Computed values

Ge4ScBi3Te10 (Pm), under biaxial strain of +1.5% in the (001) plane
functional: DFT (PBEsol)
average volume per atom: 31 A^3/atom

Fe-Co compound FeCo3 (Cmmm), +0.75% uniaxial deformation along [001]
functional: MACE-MPA-0 (machine-learned potential)
average volume per atom: 11 A^3/atom

WMoS4 (R3m), -2.4% biaxial strain in the (0001) plane
functional: PBE+D3(BJ)
average volume per atom: 17 A^3/atom

CuZnO2 (R3m)
functional: PBE+U
near-Fermi-level density of states (DOS, window half-width ≈ 0.2 eV): 0.557 states/eV per atom
average Fermi velocity: 2.701 10⁵ m/s

Ba2OTe (P3m1), 1.5 GPa
functional: DFT (PBE)
relative volume change: -5.864 %

B2 NiMn (Pm-3m), -4.5% uniaxial strain along [111], other dimensions held
functional: DFT (PBEsol)
net spin moment: 2.1 μ_B/atom

LaScB2O6 (R-3), -0.75% uniaxial deformation along [11-20]
functional: DFT (PBEsol)
remark: doubtful
harmonic average of the effective mass of holes over crystal directions: 1.778 m_e

CsCl-type RuSi, ε_biax = +2% in the (001) plane, all other strains zero
functional: r2SCAN meta-GGA
remark: doubtful
near-Fermi-level density of states (DOS, window half-width ≈ 0.2 eV): 0.137 states/eV per atom